DFT results

Task: estimate the HSE06, with r²SCAN's spin-orbit correction result for ZrMgN2 in #141.
Answer: theoretical band gap in the photodiode 1.57 eV

Task: estimate the DFT (r2SCAN) result for Cd2MgSe2S in #36 (remark: without LO-TO splitting).
Answer: highest zone-center phonon 343 cm-1

Task: estimate the phonons alone in r²SCAN, at 300 K result for BiZr in #63.
Answer: mean free path of electrons at 300 K in r2SCAN 3.2 nm

Q: What does DFT (r2SCAN) give for half-Heusler PtHoSb (remark: 4f moments left out)?
A: The magnetic moment is 0.00 μB/atom.

Task: estimate the G₀W₀@r²SCAN, before the exciton result for DyHCl2 in #194 (remark: 4f levels left out).
Answer: theoretical band gap by G0W0, before the exciton 6.60 eV

Task: estimate the DFT (r2SCAN) result for Al8Cu4Th in #139.
Answer: volume 15.4 Å³/atom

Q: What does a thermal average over PBEsol's bands (fitted to HSE06's, with spin-orbit coupling) give for chalcopyrite BeSnAs2 in I-42d?
A: The electrons' conductivity mass on HSE06's bands is 0.330 mₑ.

Q: What does r²SCAN+U give for potassium tetrafluorocuprate(II) in #64?
A: The shear modulus is 20 GPa and the Young's modulus is 53 GPa.
In the lab, K2CuF4 (tetragonal) shows a shear modulus of 20.28 GPa (298 K, Hill average of measured single-crystal constants, Brillouin scattering).

Q: What does DFT (r2SCAN) give for Mg3Pd in P63/mmc?
A: The width of the hyperbolic range of photon energy is 0.00 eV, the chroma C* is 3.7, the lightness L* is 84, the redness a* is 3, the yellowness b* is 2 and the least plasma energy over polarisations is 6.83 eV.

Q: What does a photodiode's simulation (drift-diffusion, with HSE06's gap and AMSET on r²SCAN's bands) give for BiLaO3 in #161?
A: The photodiode bandwidth is 1.18 GHz, the bandwidth-efficiency product is 1.18 GHz, the saturation current density is 267.8 A/cm² and the quantum efficiency at 213 nm is 100 %.

Task: estimate the DFT (r2SCAN) result for PdBa2Ge3 in #69.
Answer: shear modulus 31 GPa and Young's modulus 79 GPa

Q: What does DFT (r2SCAN) give for a (131)-oriented Y6As5 surface in #12?
A: The work function is 3.37 eV.